Calculated properties

Compound  Space group  Case  Functional  Result
Al2CS  P-3m1, trigonal  temperature: 300  Boltzmann equation in r2SCAN+rVV10  direction-averaged lattice contribution to the thermal conductivity at room temperature from Boltzmann transport theory at the r2SCAN level 73.96 W/(m·K); worst-direction phonon thermal conductivity k_ph at room temperature (Boltzmann transport, r2SCAN) 3.80 W/(m·K); κ_ph anisotropy ratio (max/min, 300 K, r2SCAN-BTE) 28.70; average relative linewidth ⟨Γ/ω⟩ at room temperature from the r2SCAN phonon Boltzmann equation 0.49 %; relative coherence contribution to the lattice thermal conductivity at room temperature (BTE, r2SCAN) 0.11 %
HfAu  P4/nmm  -  DFT (PBEsol)  average volume per atom 19 Å3/atom